Computed values

| crystal | space group | functional | ΔH_f [eV/atom] | observed |
|---|---|---|---|---|
| AsCdHgI | No. 51 | r²SCAN+rVV10 | -0.31 | - |
| Ba2O6ReTi | No. 225 | r²SCAN | -2.87 | - |
| stillwellite-type BO5PSr | - | r²SCAN | -2.91 | - |
| AcO4Pa | No. 15 | r²SCAN | -3.91 | - |
| NiPb3 | No. 64 | r²SCAN | 0.08 | - |
| PtRuV | No. 141 | r²SCAN | -0.45 | - |
| Li5SbSnZn | No. 160 | r²SCAN+rVV10 | -0.53 | - |
| Cl2Cr | No. 14 | r²SCAN+rVV10 | -1.45 | Cl2Cr (orthorhombic, Pnnm): formation enthalpy = -395.4 kJ/mol (298 K) |
| Ca3EuH2N2 | No. 6 | r²SCAN | -0.94 | - |
| SOCl2 | C2 | r²SCAN+D4 | -0.49 | - |
| NNdO2Ti | No. 62 | GGA-PBE | -2.58 | - |
| Ni9O10 | C2/m | PBE+U | -1.07 | - |